r²SCAN+rVV10 predicts that Mg₂HgZnSe₄ (magnesium mercury zinc selenide) [I4̄2m, No. 121] has a donor level depth E_C − E_D (hydrogenic model) of 22.7 meV, an effective Bohr radius of a hydrogenic donor of 31.7 angstrom and an effective static dielectric constant seen by a point charge of 10.0.

r²SCAN+rVV10 predicts that Zn₄Sb₅I [I4̄, No. 82] has a donor level depth E_C − E_D (hydrogenic model) of 4.3 meV, an effective Bohr radius of a hydrogenic donor of 110.2 angstrom and an effective static dielectric constant seen by a point charge of 15.1.

r2SCAN predicts that Si₁₅C₁₇ [P4̄2m, No. 111] has a donor level depth E_C − E_D (hydrogenic model) of 52.5 meV, an effective Bohr radius of a hydrogenic donor of 14.0 angstrom and an effective static dielectric constant seen by a point charge of 9.7.

r²SCAN+rVV10 predicts that LiLu₂CuSe₄ (lithium lutetium copper selenide) [P2/m, No. 10] has a donor level depth E_C − E_D (hydrogenic model) of 26.5 meV, an effective Bohr radius of a hydrogenic donor of 17.1 angstrom and an effective static dielectric constant seen by a point charge of 15.8.

r2SCAN predicts that MgIn₁₀Se₁₀S₆ [R3m, No. 160] has a donor level depth E_C − E_D (hydrogenic model) of 6.7 meV, an effective Bohr radius of a hydrogenic donor of 75.8 angstrom and an effective static dielectric constant seen by a point charge of 14.2.

r²SCAN+rVV10 gives Ca₂CdS₃ (calcium cadmium sulfide) [P3̄m1, No. 164] a donor level depth E_C − E_D (hydrogenic model) of 60.6 meV, an effective Bohr radius of a hydrogenic donor of 8.5 angstrom and an effective static dielectric constant seen by a point charge of 14.0.

r²SCAN+rVV10 gives HgCd₃Te₄ (mercury cadmium telluride) [P4̄3m, No. 215] a donor level depth E_C − E_D (hydrogenic model) of 5.0 meV, an effective Bohr radius of a hydrogenic donor of 110.0 angstrom and an effective static dielectric constant seen by a point charge of 13.2.

r²SCAN+rVV10 predicts that HgZnGa₃As₃Se₂ [R3m, No. 160] has a donor level depth E_C − E_D (hydrogenic model) of 3.2 meV, an effective Bohr radius of a hydrogenic donor of 154.4 angstrom and an effective static dielectric constant seen by a point charge of 14.4.

r2SCAN gives CaMgS₂ (calcium magnesium sulfide) [R3̄m, No. 166] a donor level depth E_C − E_D (hydrogenic model) of 58.1 meV, an effective Bohr radius of a hydrogenic donor of 9.7 angstrom and an effective static dielectric constant seen by a point charge of 12.6.

r2SCAN gives Zn₂GaAlAs₂S₂ [Pm, No. 6] a donor level depth E_C − E_D (hydrogenic model) of 20.1 meV, an effective Bohr radius of a hydrogenic donor of 34.6 angstrom and an effective static dielectric constant seen by a point charge of 10.3.

r²SCAN+rVV10 predicts that BaSr₃In₂O₆Cl₂ [Cmm2, No. 35] has a donor level depth E_C − E_D (hydrogenic model) of 34.85 meV, an effective Bohr radius of a hydrogenic donor of 13.5 angstrom and an effective static dielectric constant seen by a point charge of 15.4.

r²SCAN+rVV10 predicts that In3AsSe3 [Pmn21] has a donor level depth E_C − E_D (hydrogenic model) of 10.3 meV, an effective Bohr radius of a hydrogenic donor of 57.7 angstrom and an effective static dielectric constant seen by a point charge of 12.2.

r²SCAN+rVV10 gives NaScZr2S6 [P-31m] a donor level depth E_C − E_D (hydrogenic model) of 84.9 meV, an effective Bohr radius of a hydrogenic donor of 5.2 angstrom and an effective static dielectric constant seen by a point charge of 17.5.

r2SCAN gives BeZnSn₂As₄ (beryllium zinc tin arsenide) [I4̄, No. 82] a donor level depth E_C − E_D (hydrogenic model) of 4.5 meV, an effective Bohr radius of a hydrogenic donor of 110.5 angstrom and an effective static dielectric constant seen by a point charge of 14.4.

r2SCAN gives scheelite-type HfGeO₄ a donor level depth E_C − E_D (hydrogenic model) of 78.7 meV, an effective Bohr radius of a hydrogenic donor of 5.7 angstrom and an effective static dielectric constant seen by a point charge of 16.1.

r²SCAN+rVV10 gives RbCaCl₃ (rubidium calcium chloride) [Pnma, No. 62] a donor level depth E_C − E_D (hydrogenic model) of 217.67 meV, an effective Bohr radius of a hydrogenic donor of 5.8 angstrom and an effective static dielectric constant seen by a point charge of 6.5.

r2SCAN gives Li₃Zn₂SbO₆ [C2/m, No. 12] a donor level depth E_C − E_D (hydrogenic model) of 24.7 meV, an effective Bohr radius of a hydrogenic donor of 15.5 angstrom and an effective static dielectric constant seen by a point charge of 18.6.

r2SCAN gives ScIn(PO4)2 [I-4m2] a donor level depth E_C − E_D (hydrogenic model) of 104.63 meV, an effective Bohr radius of a hydrogenic donor of 6.9 angstrom and an effective static dielectric constant seen by a point charge of 10.1.

PBEsol gives Mg₂TaN₃ (magnesium tantalum nitride) [P2₁/c, No. 14] a donor level depth E_C − E_D (hydrogenic model) of 3.3 meV, an effective Bohr radius of a hydrogenic donor of 46.5 angstrom and an effective static dielectric constant seen by a point charge of 47.0.

r²SCAN+rVV10 gives Ga₂Al₃Sb₅ (gallium aluminum antimonide) [Imm2, No. 44] a donor level depth E_C − E_D (hydrogenic model) of 14.4 meV, an effective Bohr radius of a hydrogenic donor of 38.0 angstrom and an effective static dielectric constant seen by a point charge of 13.0.

r2SCAN predicts that LiBiSe₂ (lithium bismuth selenide) [R3̄m, No. 166] has a donor level depth E_C − E_D (hydrogenic model) of 0.4 meV, an effective Bohr radius of a hydrogenic donor of 179.8 angstrom and an effective static dielectric constant seen by a point charge of 117.7.

r2SCAN predicts that Ba₃GaN₃ (barium gallium nitride) [P6₃/m, No. 176] has a donor level depth E_C − E_D (hydrogenic model) of 12.4 meV, an effective Bohr radius of a hydrogenic donor of 30.0 angstrom and an effective static dielectric constant seen by a point charge of 19.0.

r2SCAN predicts that ScGaO₃ (scandium gallium oxide) [R3c, No. 161] has a donor level depth E_C − E_D (hydrogenic model) of 31.59 meV, an effective Bohr radius of a hydrogenic donor of 13.3 angstrom and an effective static dielectric constant seen by a point charge of 16.9.

r2SCAN predicts that tetragonal Cu₂S has a donor level depth E_C − E_D (hydrogenic model) of 19.7 meV, an effective Bohr radius of a hydrogenic donor of 25.7 angstrom and an effective static dielectric constant seen by a point charge of 14.2.

r2SCAN predicts that NbSb₃O₈ [Pc, No. 7] has a donor level depth E_C − E_D (hydrogenic model) of 9.9 meV, an effective Bohr radius of a hydrogenic donor of 19.7 angstrom and an effective static dielectric constant seen by a point charge of 36.4.

r2SCAN predicts that HgIn₂Ge₂Si₃As₄ [Cc, No. 9] has a donor level depth E_C − E_D (hydrogenic model) of 1.7 meV, an effective Bohr radius of a hydrogenic donor of 231.6 angstrom and an effective static dielectric constant seen by a point charge of 18.2.

r²SCAN+rVV10 gives MgHg3SeS3 [Pmm2] a donor level depth E_C − E_D (hydrogenic model) of 3.3 meV, an effective Bohr radius of a hydrogenic donor of 131.1 angstrom and an effective static dielectric constant seen by a point charge of 16.8.

r2SCAN gives AgCd₂InSe₄ (silver cadmium indium selenide) [I4̄2m, No. 121] a donor level depth E_C − E_D (hydrogenic model) of 10.1 meV, an effective Bohr radius of a hydrogenic donor of 66.6 angstrom and an effective static dielectric constant seen by a point charge of 10.7.

r2SCAN gives Ga8SbAs7 [F-43m] a donor level depth E_C − E_D (hydrogenic model) of 2.9 meV, an effective Bohr radius of a hydrogenic donor of 174.0 angstrom and an effective static dielectric constant seen by a point charge of 14.4.